First-principles data

When a neutral Si vacancy defect (Vac$_\text{Si}$) in nickel disilicide (NiSi$_2$) (space group No. 225) (Si chemical potential set to that of the pure element) is calculated with RPBE on rescaled r2SCAN geometries (remark: not checked against measurements), the formation energy is 0.7 eV.